First-principles data

Q: What does r²SCAN+rVV10 give for Br6 Cs1 Li1 Zn2 [P1, no. 1]?
A: The mean atomic volume is 30.0 Å3/atom.

Task: estimate the r²SCAN result for K1 O5 Ta1 Te1 [P2$_1$/m, no. 11].
Answer: crystallographic density D$_x$ 5.36 g/cm³, E$_{hull}$ (compound itself excluded from the hull) 27 meV per atom and E$_{coh}$ 5.37 eV/atom